We ran rev-vdW-DF2 on an antiparallel bilayer of MoSe2 on WSe2 midway between AbA BaB and AbA CbC stacking (atomic planes lettered upward, capitals mark anions, mismatch taken up by strain, field D/ε0 applied normal to the layers, positive when directed upward, atomic coordinates frozen) (remark: not checked against measurements) and found that its energy relative to AbA BaB stacking at 2 V/nm is 25.94 meV per unit cell.